| compound | space group | functional | remark | E_mix (ref. HfRh2Zn and HfRh2Ga, both Fm-3m) [meV atom⁻¹] |
|---|---|---|---|---|
| Hf3Rh6Zn2Ga | Immm, No. 71 | OFR2 | doubtful: it includes the strain energy of another functional's geometry | -4.600 |